Simulation summary

When CrPd5Ru3 in Imm2 is calculated with AM05 (remark: doubtful: it includes the strain energy of another functional's geometry), the energy of mixing from CrRu8 and CrPd8 in the I4/mmm structure is 105.9 meV/atom.